Simulation summary

Crystal, Space group, Method, Mean atomic volume [Å³ per atom]
RuOF₃, I4/m, r2SCAN+rVV10, 12.4